DFT results

| Compound | Space group | Theory | Remark | Formation energy referenced to the P2/m phases of HfSnS<sub>2</sub>Se<sub>2</sub> and ZrSnS<sub>2</sub>Se<sub>2</sub> [meV per atom] |
|---|---|---|---|---|
| HfZrSn2S4Se4 | C2/m | PBE | doubtful: it includes the strain energy of another functional's geometry | 0.313 |